Computed values

Q: What does PBE0-D3(BJ)//ωB97X-D3(BJ) give for gas-phase ligand exchange between SiHCl3 and SiH2I2 to form SiCl3I and SiH3I (remark: not checked against measurements)?
A: The activation enthalpy at 298 K (from separated reactants, singlet path) is 175.9 kJ/mol.

Q: What does CCSD(T)//ωB97X-D3(BJ) give for gas-phase ligand exchange between TiCl4 and SiH2I2 to form TiCl3I and SiH2ClI (remark: not checked against measurements; its basis overbinds saddles with such heavy atoms, so the barrier is probably too low)?
A: The activation enthalpy at 298 K (from separated reactants, singlet path) is 98.2 kJ/mol.

Q: What does r²SCAN-D4//ωB97X-D3(BJ) give for the gas-phase reaction MoO2Br2 + cyclo[OSiH2OSiH2OSiH2OSiH2] → MoO2(OSiH2OSiH2OSiH2OSiH2Br)Br (second reactant: a molecular model of a siloxane ring of four Si; surface modeled: silica) (remark: not checked against measurements)?
A: The activation enthalpy at 298 K (from separated reactants, singlet path) is 92.5 kJ/mol.

Task: estimate the ωB97M-V//PBE0-D3(BJ) result for the gas-phase reaction SiF3(OEt) → SiHF3 + MeCHO (remark: not checked against measurements).
Answer: activation enthalpy at 298 K (one step) 303.5 kJ/mol, Gibbs energy of activation at 298 K and 1 bar (one step) 305 kJ/mol, Gibbs energy of activation at 500 K and 1 bar (one step) 306 kJ/mol and Gibbs energy of activation at 700 K and 1 bar (one step) 306 kJ/mol